Within rev-vdW-DF2, COOH* on O-precovered Ru(0001), 11.8 O nm⁻² (simulation cell of 1.02 nm² in the surface plane) is found to have a net Bader charge on the adsorbate of -0.20 e, a work function change on adsorption of -0.19 eV and a highest harmonic wavenumber of the adsorbate of 3419 cm-1.
AlMe2(OiPr) adsorbed on bare Mo(110) (coverage 0.89 per nm², reacted: split into AlC4H10O (on Mo) and CH3 (on Mo), 1 Al-C bond opened) was studied in r²SCAN+rVV10 (remark: this method missed its lab check; counts from the monomer, though the vapour can be largely dimers; other products may be lower), where its reactive adsorption energy from the gas (negative if exothermic) equals -3.39 eV.